Simulation summary

We ran GFN1-xTB (tight binding) on Ru7Co in Fm-3m (-0.8% biaxial strain in the (001) plane) and found that its energy relative to the unstrained cell is 1.824 meV/atom and its mean in-plane stress, positive in tension is -3.287 GPa.